{"compound": "Be2CdHgS4", "space_group": "I-4", "method": "PET-OMat-S+D3(BJ) (machine-learned potential)", "shear modulus (Hill average) [GPa]": 33.50, "Young's modulus (Hill average) [GPa]": 87.66, "elastic constant C11 [GPa]": 112.9, "elastic constant C12 [GPa]": 63.74, "elastic constant C13 [GPa]": 62.03, "elastic constant C33 [GPa]": 89.94}
{"compound": "Sr2CdO3", "space_group": "I4/mmm, tetragonal", "method": "SevenNet-l3i5+D3(BJ) (machine-learned potential)", "shear modulus (Hill average) [GPa]": 52.94, "Young's modulus (Hill average) [GPa]": 132.6, "elastic constant C11 [GPa]": 149.8, "elastic constant C12 [GPa]": 62.63, "elastic constant C13 [GPa]": 48.83, "elastic constant C33 [GPa]": 184.2}
{"compound": "Sr2BaCaMg2P2As2", "space_group": "Cm", "method": "PET-OMat-S (machine-learned potential)", "shear modulus (Hill average) [GPa]": 23.70, "Young's modulus (Hill average) [GPa]": 59.37, "highest zone-centre vibration of the computed cell [cm⁻¹]": 315.5, "Poisson's ratio (Hill average)": 0.253, "longitudinal speed of sound in a polycrystal [km/s]": 4.476, "transverse speed of sound in a polycrystal [km/s]": 2.575}
{"compound": "Nb4Mo3Ru", "space_group": "Pmmm, orthorhombic", "method": "MACE-MPA-0 (machine-learned potential)", "shear modulus (Hill average) [GPa]": 93.66, "Young's modulus (Hill average) [GPa]": 250.4, "Poisson's ratio (Hill average)": 0.337, "longitudinal speed of sound in a polycrystal [km/s]": 6.340, "transverse speed of sound in a polycrystal [km/s]": 3.146, "elastic Debye temperature [K]": 411.4}
{"compound": "ordered Rb0.5Na0.5AgSe", "space_group": "P-3m1, trigonal", "method": "DFT (PBEsol)", "shear modulus (Hill average) [GPa]": 15.79, "Young's modulus (Hill average) [GPa]": 40.93, "elastic constant C11 [GPa]": 87.61, "elastic constant C12 [GPa]": 43.84, "elastic constant C13 [GPa]": 20.94, "elastic constant C33 [GPa]": 25.99}
{"compound": "RuCu3", "space_group": "P-6m2, hexagonal", "method": "MACE-MPA-0 (machine-learned potential)", "shear modulus (Hill average) [GPa]": 58.11, "Young's modulus (Hill average) [GPa]": 155.3, "elastic constant C11 [GPa]": 251.1, "elastic constant C12 [GPa]": 144.5, "elastic constant C13 [GPa]": 97.90, "elastic constant C33 [GPa]": 249.2}
{"compound": "ordered Mg0.5Zn0.5Zr0.5Ti0.5N2", "space_group": "P2/m, monoclinic", "method": "DFT (PBEsol)", "shear modulus (Hill average) [GPa]": 113.2, "Young's modulus (Hill average) [GPa]": 286.9, "highest zone-centre vibration of the computed cell [cm⁻¹]": 676.4, "Poisson's ratio (Hill average)": 0.267, "longitudinal speed of sound in a polycrystal [km/s]": 7.938, "transverse speed of sound in a polycrystal [km/s]": 4.475}
{"compound": "MgAl2ZrO6", "space_group": "P-3m1", "method": "DFT (PBEsol)", "shear modulus (Hill average) [GPa]": 79.93, "Young's modulus (Hill average) [GPa]": 209.1, "elastic constant C11 [GPa]": 270.2, "elastic constant C12 [GPa]": 117.2, "elastic constant C13 [GPa]": 146.1}
{"compound": "CoNi4", "space_group": "Immm, orthorhombic", "method": "MACE-MPA-0 (machine-learned potential)", "shear modulus (Hill average) [GPa]": 104.0, "Young's modulus (Hill average) [GPa]": 269.0, "Poisson's ratio (Hill average)": 0.294, "longitudinal speed of sound in a polycrystal [km/s]": 6.319, "transverse speed of sound in a polycrystal [km/s]": 3.415, "elastic Debye temperature [K]": 511.1}
{"compound": "BeAg2SnTe4", "space_group": "I-42m, tetragonal", "method": "PET-OMat-S (machine-learned potential)", "shear modulus (Hill average) [GPa]": 15.67, "Young's modulus (Hill average) [GPa]": 41.72, "elastic constant C11 [GPa]": 53.92, "elastic constant C12 [GPa]": 36.40, "elastic constant C13 [GPa]": 32.73, "elastic constant C33 [GPa]": 59.22}
{"compound": "Cd2MgZn3Te6", "space_group": "P1, triclinic", "method": "SevenNet-0 (machine-learned potential)", "shear modulus (Hill average) [GPa]": 11.95, "Young's modulus (Hill average) [GPa]": 32.36, "highest zone-centre vibration of the computed cell [cm⁻¹]": 239.1, "energy of mixing from CdZn2Te3 and CdMg2Te3 in the Imm2 structure [meV/atom]": 0.995, "Poisson's ratio (Hill average)": 0.354, "longitudinal speed of sound in a polycrystal [km/s]": 3.200}
{"compound": "Y6AlSnC2", "space_group": "Fm-3m", "method": "MACE-MPA-0 (machine-learned potential)", "shear modulus (Hill average) [GPa]": 61.51, "Young's modulus (Hill average) [GPa]": 147.0, "elastic constant C11 [GPa]": 161.4, "elastic constant C12 [GPa]": 39.67, "elastic constant C44 [GPa]": 61.94, "Poisson's ratio (Hill average)": 0.195}